Computed values

HSE06 on r2SCAN geometries predicts that an O atom (bonded to 4 Zn at 1.90 to 1.98 Å) in gallium zinc oxide (amorphous, 1 Ga per 5 Zn) (no defects, quench #4) (remark: such values missed their lab check; a learned potential made the glass) has a C_Q(¹⁷O) of -1.72 MHz.
r2SCAN predicts that the 12 O atoms (those within 4 Å of the defect) at an O vacancy (charge 0; the missing O was bonded to 1 In, 1 Ga and 1 Zn; nearest metals Ga at 1.6 Å, In at 1.6 Å, Zn at 2.0 Å, In at 3.3 Å and Zn at 3.4 Å) in amorphous In-Ga-Zn oxide (In:Ga:Zn = 2:1:2) (remark: not checked against measurements; a learned potential made the glass) has a mean O 1s binding energy shift in the initial-state approximation, relative to the same atoms without the defect of -0.04 eV.
HSE06 gives substitutional F on the O site adjacent to substitutional Zr on the Hf site (F_O–Zr_Hf) in HfO2 (Pca21) (lowest-energy configuration for each charge state) (remark: the supercell may bias an open shell's anisotropy; not checked against measurements) a Fermi level above EV at which the stable charge state changes between +1 and 0, for a hydrostatic volume change of -1.5% of 5.368 eV, a Fermi level above EV at which the stable charge state changes between +1 and 0, for a hydrostatic volume change of +1.5% of 5.265 eV, a defect level E(+1/0) − Ev, (001) biaxial strain of -2% of 5.336 eV, a defect level E(+1/0) − Ev, (001) biaxial strain of +2% of 5.279 eV, a (+1/0) charge transition level above the VBM at -1% strain under uniaxial stress along [100] of 5.283 eV and a (+1/0) charge transition level above the VBM at +1% strain under uniaxial stress along [100] of 5.342 eV.
HSE06 predicts that substitutional B on the Si site adjacent to substitutional Ge on the Si site (B_Si–Ge_Si) in beta-Si3N4 (P63/m) (lowest-energy configuration for each charge state) (remark: the supercell may bias an open shell's anisotropy; not checked against measurements) has a Fermi level above EV at which the stable charge state changes between 0 and -1, for a hydrostatic volume change of -1.5% of 0.838 eV, a Fermi level above EV at which the stable charge state changes between 0 and -1, for a hydrostatic volume change of +1.5% of 0.854 eV, a defect level E(0/-1) − Ev, (001) biaxial strain of -2% of 0.712 eV, a defect level E(0/-1) − Ev, (001) biaxial strain of +2% of 1.013 eV, a thermodynamic transition level (0/-1) relative to the valence band maximum, uniaxial stress along [100] giving -1% strain, energetically preferred orientation of 0.827 eV and a thermodynamic transition level (0/-1) relative to the valence band maximum, uniaxial stress along [100] giving +1% strain, energetically preferred orientation of 0.873 eV.